Calculated properties

formula & case & functional & remark & result \\
\hline
Y on Hf's site in a stack of monoclinic HfO2(010) between TiN(001) electrodes with 7.5 more O per nm² & 3.1 Å from the electrode's outer plane at interface 1, in the monoclinic HfO2, at a site bonded to 7 O, 9.4×10¹³ per cm² & DFT-HSE06 & one site in one model; includes a wider rearrangement of the stack; a hybrid's energy for a metal is a doubtful reference; not checked against measurements & formation energy at the electrode Fermi level, referenced to hcp Y and hcp Hf 0.57 eV \\
interstitial O in a stack of amorphous HfO2 and amorphous SiO2 between TiN(001) electrodes with 1.7 more O per nm² & 9.4 Å from the electrode's outer plane at interface 1 (with the amorphous HfO2) and 2.8 Å from the boundary between the oxides, in the amorphous HfO2, 8.6×10¹³ per cm² & DFT-HSE06 & one site in one model; includes another atom's leaving its site; includes a wider rearrangement of the stack; only one void was searched; not checked against measurements & formation energy with the electron reservoir at the electrode Fermi level and O₂ molecules as the atomic reservoir -6.04 eV \\